| compound | space group | system | theory | remark | VBM depth below vacuum [eV] |
|---|---|---|---|---|---|
| (010) monoclinic ordered Hf0.5Zr0.5O2 surface | Pc | 5.0 Å film | PBEsol | - | 7.25 |
| Mo4TeS3Se4 | - | sheet | HSE06@PBE | doubtful | 5.28 |